Computed values

CuTa3O8 (space group Pmmn) by PBEsol -> electron effective mass m* 1.39 m0
FePtNi6 (space group No. 123), +2% strain applied along the [100] axis by PBEsol -> cell length c 7.013 Å, calculated density 11.18 g/cm3, average nearest-neighbour interatomic distance 2.456 Å, shortest center-to-vertex distance in the Pt coordination polyhedron 2.527 Å, maximum first-shell bond length around platinum 2.570 Å, mean ε_trans -0.709 %